Calculated properties

| compound | case | functional | remark | removal energy at the easiest site found, with any ligands taken from the surface [eV] |
|---|---|---|---|---|
| (000-1) face of 4H-SiC with one H on each top C atom, after adsorbing 8.1 H atoms per nm² | removal of one surface atom as SiH3(g), lateral cell area of 0.98 nm² | HSE06//r²SCAN+rVV10 | not checked against measurements; a rebuilt layer, which a real surface needn't reach; an upper bound; on the hexagonally stacked one of this polytype's two terraces | 3.35 |
| initially clean Si(111)-(2×2) adatom–rest-atom surface after adsorption of 3.9 F atoms per nm² | removal of one surface atom as SiF2(g), lateral cell area of 1.53 nm² | rev-vdW-DF2//r²SCAN+rVV10 | not checked against measurements; an upper bound | 3.48 |